[GGA-PBE] potassium (K) [Im-3m]: density = 0.902 g/cm³ [measured: density = 0.851 g/cm³ (cubic, 298 K)]
[PBE+D3(BJ)] fluorite-type Al2Cu: density of states within about 0.2 eV of the Fermi level = 0.285 states/eV per atom, mean Fermi velocity = 11.46 10⁵ m/s
[MACE-MPA-0 (machine-learned potential)] InGaPAs [Pmm2]: shear modulus (Hill average) = 28.99 GPa, Young's modulus (Hill average) = 75.54 GPa
[GGA-PBEsol] Sn2GePb [P3m1], -3% uniaxial strain along [0001], other dimensions held (remark: doubtful): energy relative to the unstrained cell = 8.724 meV/atom
[LAK] ScGa2AlO6 [R3] (remark: doubtful: it includes the strain energy of another functional's geometry): formation energy = -2.8 eV/atom
[MACE-MPA-0 (machine-learned potential)] lutetium nickel borocarbide (LuNi2B2C) [I4/mmm]: volume = 11 Å³/atom
[PET-OMat-S (machine-learned potential)] Li2SbNbO6 [R-3], uniaxially strained by +2% along [11-20]: volume = 11 Å³/atom
[PBEsol+U] Cu2InGaO4 [P-3m1], (0001) biaxial strain, ε = -1.2%: computed smallest direct gap = 1.458 eV
[HSE] rock-salt KCl [Fm-3m]: computed smallest direct gap = 6.657 eV [measured: band gap = 8.5 eV (rock-salt, approximate)]
[r2SCAN+D3(BJ)] In4Se3S [P3m1]: hole mass (harmonic mean over directions) = 0.255 m_e
[LDA] Mg3CTe [Pm-3m], (001) biaxial strain, ε = +2.4%: volume = 18 Å³/atom
[SevenNet-0 (machine-learned potential)] InCo2Sb [P-6m2] (remark: doubtful: it relaxed to a cell whose proportions differ from the given one's by over 8%): bulk modulus = 118 GPa